Simulation summary

Crystal & Space group & Functional & Remark & Calculated bandgap [eV] \\
\hline
Pr$_{6}$Dy$_{9}$H$_{4}$O$_{15}$F$_{11}$ & Cm & HSE06 & 4f levels left out & 5.37 \\